First-principles data

## CO* on Si-terminated Mo<sub>3</sub>Si(110)
rev-vdW-DF2 results
ΔE<sub>ZPE</sub> upon adsorption: 0.07 eV
Bader charge on the adsorbate (net): -0.33 e
work function change upon adsorption at one adsorbate per 1.35 nm²: 0.19 eV
harmonic ν<sub>max</sub> of the adsorbate: 1950 1/cm

## SiI3CH3 adsorbed on Si-terminated hexagonal MoSi2(10-11)
rev-vdW-DF2 results
ΔE<sub>ZPE</sub> upon adsorption: 0.01 eV
Bader charge on the adsorbate (net): 0.04 e
work function change upon adsorption at one adsorbate per 1.07 nm²: -0.31 eV
harmonic ν<sub>max</sub> of the adsorbate: 3032 1/cm